In3AlN3As (Pm), neutral In-on-Al antisite, 32-atom cell, from the pure elements
functional: r²SCAN
formation energy: 2.2 eV